| formula | symmetry | system | theory | remark | result |
|---|---|---|---|---|---|
| Al2AsGaSb2(010) | #8 | 8.5 Å thin film | WC | - | electron affinity (EA) 4.12 eV |
| Cu2LuO2ScSe2 | #99 | point defect Ca_Lu, site fraction 1/4 | EV93 | - | calculated largest Eg near the Fermi energy 1.293 eV; calculated energy separation between the highest filled and lowest empty states 0.000 eV |
| PtSbTe(001) | #198 | 6.5 Å thin film | r2SCAN | doubtful: the cells may differ in a second way, such as a distortion that only some of them made, so their differences needn't come from the stated change | γ_surf 0.51 J m-2 |
| L10 RhV(110) | - | 15.3 Å thin film | HISS | - | workfunction 4.54 eV |
| In2Ni(010) | #70 | 11.7 Å thin film | HSE12 | - | electronic density of states near the Fermi level (within about 0.2 eV) 0.313 states/eV per atom |
| S2Se8Sn4Ti | #156 | point defect P_S (site 2 of 2), site fraction 1/6 | r2SCAN+D3(BJ) | - | length of lattice vector a 3.755 Å; c-axis length 30.11 Å; average distance from the impurity site to the 3 nearest atoms 2.593 Å; change in cell volume per atom -1.180 % |
| C3Cr2Ta2 | #12 | - | HSE06 | - | electronic density of states near the Fermi level (within about 0.2 eV) 0.329 states/eV per atom |
| HfN2W3 | #99 | neutral point defect V_W (site 2 of 3), 24-atom host supercell | HSEsol | - | electronic density of states near the Fermi level (within about 0.4 eV) 0.320 states/eV per atom |